Simulation summary

SrMgPd2Ga (space group I-4m2, #119), substitutional aluminum impurity at the gallium site, 1 out of 5
functional: HSE06
substitution energy E_sub: -0.1 eV

Ni6AuIn3Sn2 (space group Pmm2, #25), substitutional silicon impurity at the tin site (site 1 of 2), 1 out of 4
functional: HSE06
substitution energy E_sub: 0.2 eV

Ga3AlSb4 (space group Amm2, #38), substitutional tin impurity at the antimony site (next to 4 Ga), 1 out of 16
functional: r2SCAN
substitution energy E_sub: 0.8 eV

delafossite CuAlO2 (space group R-3m, #166), substitutional silver impurity at the aluminum site, 1 out of 16
functional: HSE06
substitution energy E_sub: 9.7 eV

Hf3Ta2S3Se7 (space group P3m1, #156), substitutional arsenic impurity at the sulfur site (site 2 of 3), 1 out of 9
functional: r2SCAN+D3(BJ)
substitution energy E_sub: 2.7 eV

Mg3Zn3S4Te2 (space group P3m1, #156), substitutional bromine impurity at the sulfur site (site 2 of 4), 1 out of 12
functional: HSE06
remark: doubtful: it includes the strain energy of another functional's geometry
substitution energy E_sub: 1.4 eV

Y2PdCuAl4 (space group Amm2, #38), substitutional zinc impurity at the aluminum site (12-fold site), 1 out of 16
functional: r2SCAN
substitution energy E_sub: 0.4 eV

Bi3Te2S (space group P-3m1), Cd substituting for Bi (next to 3 Bi), 1 in 18
functional: PET-OMat-S+D3(BJ) (machine-learned potential)
substitution energy E_sub: 0.8 eV